Simulation summary

## Ba2RuPbS6 (space group P4/mmm), at 1 GPa
DFT-r2SCAN results
density of states within about 0.2 eV of the Fermi level: 0.389 states/eV per atom
largest spin moment on one atom: 2.000 μB

## CuInSn2O6 (space group R3), uniaxial [11-20] strain of +1%
vdW-DF-cx results
remark: doubtful: the average over energy may be far from the value at the Fermi level itself, and can even change the other way
density of states within about 0.2 eV of the Fermi level: 0.721 states/eV per atom

## C18H10F6 (space group P-1), at 4 GPa
MVS results
calculated smallest direct gap: 1.282 eV

## MgTi2Ga (space group I-4m2)
DFT-r2SCAN results
formation energy: -0.1 eV/atom

## As3Se3O (space group P63/m)
WC results
remark: doubtful
density of states within about 0.4 eV of the Fermi level: 0.246 states/eV per atom

## Mg4Zn3O7 (space group R-3m), at 2 GPa
DFT-PBEsol results
electron effective mass: 0.32 m_e

## SrPbO3 (space group R-3c)
DFT-HSE06 results
electron effective mass: 0.36 m_e

## Co2Ag3Cu3 (space group Amm2), +1.5% shear strain between [010] and [001]
DFT-PBEsol results
magnetic moment: 0.4 μB/atom

## monoclinic CBr4 (space group C2/c)
HSE06+D3(BJ) results
lowest optical phonon at the zone centre (negative if imaginary): 12.76 cm⁻¹

## TaIrO4 (space group Pmn21)
MACE-MPA-0 (machine-learned potential) results
remark: without LO-TO splitting
highest zone-center phonon: 719 cm-1

## HAlS2 (space group Pmn21)
rev-vdW-DF2 results
formation energy: -0.8 eV/atom

## C34H44 (space group P-1)
r2SCAN+D3(BJ) results
remark: doubtful: the cell isn't fully relaxed
electron effective mass: 4.70 m_e

## FeCoNi2 (space group I4/mmm)
EAM (force field) results
remark: without LO-TO splitting
highest zone-center phonon: 312 cm-1

## Sr2SeI2 (space group R-3m), lattice parameters set to Sr2TeI2 values
BEEF-vdW results
calculated smallest direct gap: 3.208 eV

## Ba3Be3As2PH3 (space group R3), ε_biax = +2.4% in the (10-10) plane, all other strains zero
DFT-r2SCAN results
calculated smallest direct gap: 2.256 eV

## SrCaZnP2 (space group Cmc21), (001) biaxial strain, ε = -1%
PET-OMat-S+D3(BJ) (machine-learned potential) results
energy relative to the unstrained cell: 1.678 meV/atom
mean in-plane stress, positive in tension: -1.210 GPa